Relaxed structures from a DFT study of interstitial Cu at the Zn core of the 30° Shockley partial in ZnSe (F-43m)

They can include metastable forms and reference structures, such as a clean host or a free molecule. Learned potentials proposed many of the starting structures, and made any amorphous part.

The defect in the dipole's cell (CuSe288Zn288, charge -2), relaxed in r2SCAN:
577
Lattice="21.4935 -19.6491 0.9503 20.2659 19.6491 -1.1305 0 0 16.0278" pbc="T T T"
Se 11.01 9.378 -0.542
Zn 27.24 10.256 -0.517
Se 27.236 12.686 -0.477
Se 15.687 6.112 -0.384
Se 22.66 6.135 -0.361
Zn 17.999 6.927 -0.354
Zn 24.959 6.969 -0.429
Se 17.989 9.384 -0.376
Se 24.937 9.412 -0.432
Zn 13.335 10.179 -0.435
Zn 20.302 10.21 -0.376
Se 13.364 12.649 -0.419
Zn 22.633 13.501 -0.38
Zn 22.723 3.687 -0.294
Se 20.317 12.663 -0.344
Zn 15.693 13.458 -0.345
Se 22.671 15.948 -0.305
Zn 18.087 16.757 -0.243
Zn 20.594 0.409 -0.107
Zn 13.686 0.39 -0.04
Se 16.154 -3.697 0.145
Zn 18.44 -2.867 0.077
Zn 25.424 -2.868 0.093
Se 30.211 -3.602 0.203
Se 13.913 -6.977 0.336
Zn 30.185 -6.093 0.314
Zn 11.541 -2.868 0.291
Zn 9.29 -6.152 0.548
Se 9.27 -3.735 0.619
Zn 32.565 -2.903 0.603
Se 37.251 -3.73 0.701
Zn 4.728 -2.852 0.757
Se 39.744 -0.433 0.847
Se 4.814 -0.402 0.863
Se 32.811 -0.423 0.943
Zn 37.475 0.416 0.929
Zn 2.55 0.432 0.966
Zn 9.389 0.279 1.05
Se 37.598 2.868 1.093
Zn 5.124 3.68 1.198
Zn 33.086 3.789 1.231
Zn 30.752 0.661 1.344
Se 33.063 6.209 1.287
Se 9.815 2.761 1.364
Se 30.757 3.028 1.436
Zn 7.52 6.904 1.396
Zn 28.422 7.007 1.443
Se 12.164 6.045 1.53
Se 28.408 9.438 1.469
Zn 26.088 13.508 1.541
Zn 12.169 3.537 1.585
Zn 26.165 3.721 1.622
Se 26.129 6.16 1.572
Zn 14.479 6.883 1.609
Zn 21.486 6.948 1.639
Se 14.495 9.358 1.577
Se 21.466 9.397 1.624
Zn 16.815 10.18 1.627
Zn 23.774 10.229 1.577
Se 23.775 12.672 1.614
Se 16.945 2.85 1.712
Se 23.892 2.864 1.717
Zn 19.242 3.67 1.726
Se 19.182 6.124 1.655
Se 16.845 12.642 1.657
Zn 19.165 13.474 1.668
Zn 21.546 16.776 1.716
Se 19.222 15.929 1.751
Se 21.769 -0.417 1.907
Se 28.7 -0.405 1.851
Zn 17.129 0.399 1.899
Zn 24.053 0.417 1.869
Se 14.865 -0.431 1.965
Se 24.256 -16.763 2.117
Se 19.621 -3.683 2.089
Se 26.638 -3.665 2.122
Zn 14.964 -2.874 2.136
Zn 21.921 -2.867 2.067
Zn 19.649 -15.943 2.156
Se 19.707 -13.49 2.221
Se 26.663 -13.5 2.225
Zn 22.029 -12.669 2.196
Se 22.043 -10.212 2.213
Zn 24.365 -9.401 2.224
Se 17.38 -6.95 2.231
Se 24.354 -6.939 2.183
Zn 19.685 -6.132 2.176
Zn 26.676 -6.135 2.225
Zn 28.969 -2.876 2.166
Zn 15.118 -12.65 2.307
Se 29.02 -10.256 2.31
Se 15.101 -10.215 2.338
Zn 17.41 -9.393 2.255
Se 31.355 -6.946 2.333
Zn 12.744 -6.144 2.34
Se 12.696 -3.724 2.288
Zn 31.339 -9.432 2.394
Zn 10.458 -9.4 2.487
Se 10.442 -6.975 2.535
Zn 33.694 -6.176 2.527
Se 33.743 -3.702 2.612
Zn 8.134 -2.826 2.633
Se 5.831 -3.711 2.744
Zn 36.094 -2.901 2.7
Se 36.251 -0.435 2.891
Zn 6.021 0.371 2.872
Zn 40.887 0.42 2.857
Se 8.228 -0.466 2.981
Se 1.403 -0.414 2.966
Zn 33.993 0.452 2.966
Zn 36.474 3.709 3.105
Se 6.266 2.844 3.2
Se 34.152 2.887 3.219
Zn 31.906 7.013 3.308
Zn 8.665 3.508 3.382
Se 8.673 6.036 3.403
Se 29.587 6.222 3.446
Zn 29.558 3.807 3.458
Zn 10.988 6.881 3.511
Se 11.005 9.371 3.46
Zn 27.245 10.247 3.487
Se 27.238 12.678 3.528
Se 13.428 2.797 3.627
Se 27.323 2.894 3.635
Se 15.686 6.103 3.621
Se 22.659 6.137 3.643
Zn 24.955 6.979 3.576
Se 17.99 9.379 3.632
Se 24.936 9.418 3.574
Zn 13.328 10.182 3.57
Zn 20.303 10.206 3.632
Se 13.356 12.655 3.587
Zn 22.635 13.497 3.629
Se 20.424 2.857 3.74
Zn 15.722 3.637 3.693
Zn 22.713 3.69 3.708
Zn 17.998 6.92 3.654
Se 20.319 12.659 3.664
Zn 15.686 13.463 3.658
Se 22.674 15.945 3.706
Zn 27.483 0.463 3.818
Zn 18.076 16.76 3.759
Se 11.439 -0.516 3.861
Se 18.298 -0.421 3.918
Se 25.226 -0.418 3.885
Zn 20.574 0.409 3.883
Zn 13.645 0.324 3.974
Zn 23.112 -15.945 4.126
Se 16.142 -3.692 4.147
Se 23.11 -3.68 4.085
Zn 18.431 -2.868 4.079
Zn 25.423 -2.872 4.101
Se 20.78 -16.773 4.152
Se 23.176 -13.486 4.197
Zn 18.56 -12.669 4.232
Zn 25.509 -12.679 4.223
Se 25.53 -10.212 4.233
Zn 20.88 -9.401 4.217
Se 20.857 -6.948 4.183
Se 27.865 -6.935 4.243
Zn 16.204 -6.132 4.234
Zn 23.17 -6.137 4.178
Se 30.208 -3.618 4.22
Se 16.244 -13.494 4.301
Se 18.565 -10.219 4.254
Zn 13.936 -9.4 4.35
Zn 27.861 -9.412 4.295
Se 13.908 -6.968 4.338
Zn 30.192 -6.112 4.318
Zn 11.559 -2.85 4.33
Se 11.622 -10.208 4.478
Zn 9.286 -6.14 4.559
Se 9.269 -3.729 4.617
Zn 32.561 -2.903 4.614
Se 37.237 -3.724 4.699
Zn 4.729 -2.853 4.768
Se 39.701 -0.427 4.836
Se 4.819 -0.404 4.887
Se 32.776 -0.422 4.942
Zn 37.417 0.411 4.906
Zn 2.557 0.43 4.98
Se 37.584 2.863 5.097
Zn 5.115 3.684 5.19
Zn 33.076 3.776 5.249
Se 33.057 6.2 5.297
Se 9.897 2.767 5.438
Zn 7.515 6.916 5.371
Zn 30.732 0.66 5.452
Se 30.743 3.027 5.458
Se 12.184 6.088 5.535
Zn 28.418 7.008 5.471
Se 28.406 9.438 5.481
Zn 26.095 13.512 5.544
Zn 12.204 3.606 5.583
Zn 26.145 3.736 5.629
Se 26.121 6.17 5.576
Zn 14.5 6.903 5.613
Se 14.502 9.373 5.58
Se 21.468 9.395 5.633
Zn 16.821 10.189 5.632
Zn 23.777 10.229 5.588
Se 23.781 12.674 5.623
Se 16.944 2.849 5.718
Se 23.877 2.865 5.715
Zn 19.243 3.667 5.737
Se 19.183 6.121 5.664
Zn 21.488 6.945 5.65
Se 16.847 12.649 5.658
Zn 19.167 13.478 5.671
Se 19.218 15.933 5.75
Zn 21.541 16.778 5.72
Se 28.666 -0.413 5.839
Zn 10.272 0.278 5.769
Zn 23.999 0.417 5.844
Se 21.73 -0.425 5.897
Zn 17.136 0.4 5.916
Se 14.872 -0.434 5.984
Se 24.254 -16.764 6.126
Se 19.608 -3.69 6.09
Se 26.627 -3.67 6.132
Zn 21.907 -2.873 6.068
Zn 19.638 -15.947 6.162
Se 19.701 -13.494 6.229
Se 26.66 -13.497 6.226
Zn 22.025 -12.674 6.204
Se 22.04 -10.216 6.221
Zn 24.363 -9.407 6.232
Se 17.373 -6.955 6.235
Se 24.349 -6.944 6.191
Zn 19.678 -6.138 6.182
Zn 26.671 -6.14 6.231
Zn 14.974 -2.874 6.155
Zn 28.957 -2.884 6.176
Zn 15.11 -12.653 6.317
Se 15.095 -10.218 6.344
Se 29.02 -10.25 6.307
Zn 17.405 -9.398 6.261
Se 31.356 -6.949 6.344
Se 12.709 -3.738 6.307
Zn 31.342 -9.435 6.398
Zn 12.747 -6.159 6.356
Zn 10.457 -9.403 6.5
Se 10.442 -6.979 6.54
Zn 33.69 -6.165 6.536
Se 33.73 -3.693 6.63
Zn 8.165 -2.86 6.653
Zn 36.082 -2.897 6.705
Se 5.846 -3.702 6.751
Zn 40.867 0.419 6.843
Se 8.216 -0.44 6.91
Se 36.241 -0.434 6.889
Zn 5.987 0.446 6.882
Se 1.386 -0.412 6.965
Zn 33.973 0.438 7.005
Zn 36.454 3.705 7.112
Se 6.278 2.887 7.199
Se 34.14 2.883 7.233
Zn 31.897 6.999 7.326
Zn 8.674 3.625 7.37
Se 8.667 6.106 7.398
Zn 29.562 3.766 7.51
Se 29.582 6.197 7.461
Zn 11.002 6.889 7.525
Se 11.013 9.376 7.467
Zn 27.24 10.255 7.493
Se 27.237 12.685 7.535
Se 13.441 2.829 7.633
Se 27.296 2.914 7.628
Se 15.689 6.11 7.63
Zn 24.958 6.968 7.596
Se 17.99 9.383 7.638
Se 24.937 9.411 7.584
Zn 13.335 10.186 7.577
Zn 20.304 10.209 7.64
Se 13.363 12.658 7.589
Zn 22.634 13.499 7.635
Zn 27.361 0.488 7.729
Zn 15.744 3.649 7.707
Zn 22.723 3.682 7.727
Se 22.661 6.131 7.654
Zn 18.002 6.925 7.663
Se 20.318 12.662 7.67
Zn 15.692 13.465 7.662
Se 22.671 15.947 7.709
Se 20.431 2.853 7.752
Zn 18.079 16.76 7.762
Se 11.45 -0.468 7.939
Se 18.313 -0.423 7.931
Se 25.132 -0.428 7.857
Zn 20.592 0.405 7.906
Zn 13.69 0.389 7.977
Zn 23.109 -15.946 8.134
Se 23.085 -3.692 8.088
Zn 18.437 -2.87 8.09
Zn 25.389 -2.873 8.097
Se 20.776 -16.775 8.154
Se 23.176 -13.488 8.204
Zn 18.554 -12.673 8.24
Zn 25.512 -12.685 8.231
Se 25.531 -10.217 8.24
Zn 20.873 -9.407 8.223
Se 20.848 -6.954 8.189
Se 27.865 -6.944 8.247
Zn 16.205 -6.14 8.243
Zn 23.16 -6.146 8.184
Se 16.151 -3.7 8.159
Se 30.213 -3.606 8.221
Se 16.239 -13.498 8.308
Se 18.559 -10.223 8.26
Zn 27.865 -9.426 8.304
Zn 30.18 -6.095 8.314
Zn 11.543 -2.868 8.306
Zn 13.933 -9.411 8.361
Se 13.911 -6.98 8.351
Se 11.619 -10.219 8.488
Zn 9.29 -6.153 8.563
Se 9.271 -3.736 8.634
Zn 32.575 -2.81 8.633
Se 37.242 -3.724 8.696
Zn 4.728 -2.852 8.77
Se 39.714 -0.428 8.835
Se 4.813 -0.402 8.876
Se 32.715 -0.369 8.946
Zn 37.432 0.409 8.892
Zn 2.549 0.431 8.977
Zn 9.392 0.278 9.067
Se 37.586 2.861 9.095
Zn 5.125 3.68 9.212
Zn 33.019 3.738 9.27
Se 33.051 6.174 9.306
Se 9.816 2.761 9.379
Zn 7.521 6.904 9.41
Se 30.718 2.947 9.481
Se 12.165 6.045 9.545
Zn 28.411 7.02 9.467
Se 28.404 9.449 9.484
Zn 12.171 3.537 9.599
Se 26.127 6.149 9.592
Zn 14.48 6.884 9.621
Se 14.496 9.359 9.586
Se 21.467 9.394 9.64
Zn 16.815 10.184 9.639
Zn 23.775 10.227 9.595
Se 23.775 12.67 9.629
Zn 26.087 13.508 9.554
Se 28.46 -0.378 9.72
Se 16.95 2.848 9.729
Se 23.892 2.857 9.737
Zn 19.248 3.666 9.746
Zn 26.174 3.702 9.677
Se 19.184 6.12 9.671
Zn 21.49 6.943 9.658
Se 16.844 12.647 9.666
Zn 19.164 13.478 9.678
Zn 21.541 16.778 9.726
Se 19.217 15.934 9.757
Se 21.757 -0.423 9.925
Zn 17.137 0.397 9.919
Zn 24.041 0.41 9.891
Se 14.871 -0.43 9.982
Se 24.257 -16.764 10.131
Se 19.612 -3.69 10.103
Se 26.577 -3.693 10.132
Zn 21.911 -2.872 10.084
Zn 28.837 -2.803 10.054
Zn 19.636 -15.949 10.164
Se 19.7 -13.496 10.233
Se 26.663 -13.5 10.239
Zn 22.022 -12.676 10.209
Se 22.036 -10.219 10.226
Zn 24.358 -9.413 10.236
Se 17.374 -6.958 10.246
Se 24.341 -6.953 10.197
Zn 26.662 -6.154 10.226
Zn 19.678 -6.138 10.191
Zn 14.966 -2.874 10.152
Zn 30.704 0.597 10.163
Zn 15.099 -12.668 10.326
Se 29.022 -10.255 10.324
Zn 17.402 -9.403 10.27
Se 31.374 -6.949 10.326
Se 12.698 -3.724 10.303
Se 15.094 -10.228 10.353
Zn 31.345 -9.443 10.402
Zn 12.744 -6.144 10.355
Zn 10.457 -9.399 10.506
Zn 33.71 -6.157 10.539
Se 10.442 -6.973 10.55
Se 33.75 -3.691 10.623
Zn 8.134 -2.826 10.648
Zn 36.102 -2.895 10.707
Se 5.83 -3.711 10.757
Zn 40.87 0.419 10.85
Se 36.296 -0.44 10.886
Zn 6.019 0.371 10.886
Se 8.227 -0.466 10.995
Se 1.392 -0.412 10.972
Zn 34.007 0.37 10.962
Zn 36.453 3.695 11.11
Se 6.265 2.844 11.215
Se 34.155 2.844 11.221
Zn 31.905 7.008 11.322
Zn 8.664 3.508 11.396
Se 8.673 6.036 11.417
Cu 30.507 -1.39 11.515
Zn 29.597 3.835 11.477
Se 29.579 6.249 11.463
Zn 10.989 6.88 11.525
Se 11.006 9.371 11.474
Zn 27.241 10.252 11.503
Se 27.236 12.683 11.543
Se 13.429 2.798 11.641
Se 15.686 6.103 11.634
Zn 24.962 6.968 11.598
Se 17.989 9.381 11.644
Se 24.937 9.411 11.591
Zn 13.331 10.178 11.58
Zn 20.302 10.208 11.645
Se 13.364 12.651 11.593
Zn 22.633 13.499 11.642
Se 27.356 2.867 11.659
Zn 15.723 3.638 11.707
Zn 22.724 3.681 11.734
Se 22.663 6.131 11.662
Zn 17.998 6.922 11.666
Se 20.317 12.662 11.676
Zn 15.692 13.466 11.671
Se 22.67 15.947 11.718
Se 20.432 2.854 11.761
Zn 18.079 16.762 11.771
Se 11.439 -0.516 11.874
Se 18.31 -0.42 11.94
Se 25.199 -0.419 11.919
Zn 20.592 0.405 11.916
Zn 27.486 0.396 11.856
Zn 13.646 0.324 11.988
Zn 23.107 -15.947 12.137
Se 23.098 -3.687 12.101
Zn 18.434 -2.868 12.098
Zn 25.404 -2.863 12.129
Se 20.775 -16.775 12.159
Se 23.175 -13.487 12.209
Zn 18.555 -12.675 12.245
Zn 25.508 -12.68 12.236
Se 25.529 -10.211 12.246
Zn 20.876 -9.405 12.231
Se 20.853 -6.952 12.198
Zn 16.205 -6.132 12.249
Zn 23.166 -6.141 12.194
Se 16.145 -3.692 12.164
Se 30.215 -3.6 12.247
Se 16.242 -13.505 12.312
Se 18.562 -10.224 12.267
Zn 27.86 -9.415 12.309
Se 27.86 -6.928 12.255
Zn 30.206 -6.224 12.313
Zn 11.559 -2.849 12.344
Zn 13.936 -9.401 12.364
Se 13.909 -6.969 12.353
Se 11.625 -10.21 12.492
Zn 9.285 -6.138 12.573
Se 9.269 -3.727 12.632
Zn 32.654 -2.82 12.647
Se 37.242 -3.722 12.712
Zn 30.833 0.665 12.686
Zn 4.726 -2.853 12.781
Se 39.72 -0.427 12.848
Se 4.812 -0.403 12.898
Zn 37.436 0.411 12.912
Zn 2.548 0.43 12.988
Se 33.026 -0.405 13.087
Se 37.587 2.864 13.103
Zn 5.112 3.684 13.203
Zn 33.067 3.752 13.231
Se 33.067 6.186 13.304
Se 30.77 2.972 13.434
Zn 7.514 6.917 13.385
Se 9.896 2.767 13.451
Se 12.183 6.089 13.549
Zn 28.412 7.021 13.482
Se 28.404 9.449 13.497
Zn 12.202 3.607 13.596
Zn 26.18 3.704 13.637
Se 26.129 6.151 13.596
Zn 14.499 6.902 13.625
Se 14.502 9.372 13.593
Se 21.467 9.397 13.646
Zn 16.82 10.189 13.645
Zn 23.776 10.231 13.6
Se 23.78 12.675 13.636
Zn 26.093 13.513 13.559
Se 16.944 2.85 13.732
Se 23.897 2.861 13.743
Zn 19.242 3.668 13.75
Se 19.182 6.123 13.677
Zn 21.488 6.946 13.661
Se 16.846 12.65 13.674
Zn 19.166 13.48 13.686
Zn 21.54 16.78 13.734
Zn 10.27 0.278 13.78
Se 19.217 15.935 13.765
Se 21.762 -0.42 13.935
Se 28.774 -0.334 13.888
Zn 17.137 0.401 13.93
Zn 24.044 0.414 13.905
Se 14.873 -0.433 13.998
Se 24.25 -16.763 14.138
Se 19.616 -3.686 14.109
Se 26.639 -3.659 14.141
Zn 21.916 -2.869 14.091
Zn 19.639 -15.948 14.171
Se 19.705 -13.494 14.24
Se 26.659 -13.496 14.241
Zn 22.027 -12.671 14.217
Se 22.044 -10.213 14.234
Zn 24.366 -9.401 14.247
Se 17.377 -6.953 14.249
Se 24.358 -6.938 14.204
Zn 19.681 -6.134 14.197
Zn 14.975 -2.872 14.17
Zn 28.941 -2.774 14.197
Zn 15.113 -12.657 14.326
Se 29.02 -10.247 14.322
Zn 17.407 -9.397 14.275
Zn 26.678 -6.124 14.256
Se 12.71 -3.737 14.321
Se 15.099 -10.22 14.357
Zn 31.344 -9.44 14.416
Se 31.363 -6.945 14.364
Zn 12.748 -6.158 14.369
Zn 10.457 -9.402 14.509
Zn 33.71 -6.18 14.546
Se 10.443 -6.977 14.553
Se 33.766 -3.716 14.648
Zn 8.163 -2.859 14.666
Zn 36.11 -2.898 14.732
Se 5.844 -3.701 14.764
Se 8.213 -0.439 14.922
Se 36.353 -0.443 14.948
Zn 5.983 0.446 14.894
Zn 40.87 0.421 14.863
Se 1.389 -0.411 14.982
Zn 34.121 0.477 15.065
Zn 36.486 3.718 15.125
Se 6.276 2.887 15.211
Se 34.172 2.911 15.243
Zn 31.906 7.002 15.316
Zn 8.672 3.625 15.383
Zn 29.583 3.766 15.436
Se 8.666 6.106 15.411
Se 29.593 6.197 15.458
Zn 11.001 6.89 15.54
Se 13.438 2.829 15.646
Se 27.333 2.888 15.659
Zn 15.741 3.65 15.718
Zn 27.498 0.448 15.82
Se 20.431 2.857 15.765
Se 18.315 -0.42 15.946
Se 25.233 -0.416 15.917
Se 11.447 -0.468 15.95
Zn 23.108 -15.945 16.147
Se 23.112 -3.678 16.106
Se 20.775 -16.773 16.168
Se 23.178 -13.485 16.218
Zn 25.513 -12.681 16.246
Zn 20.882 -9.398 16.237
Se 20.859 -6.945 16.203
Zn 23.173 -6.134 16.198
Se 16.253 -13.486 16.321
Zn 18.567 -12.664 16.252
Se 18.568 -10.215 16.274
Se 25.532 -10.213 16.255
Zn 27.866 -9.421 16.321
Se 27.868 -6.938 16.265
Zn 16.208 -6.137 16.256
Zn 13.936 -9.408 16.37
Se 11.622 -10.216 16.497
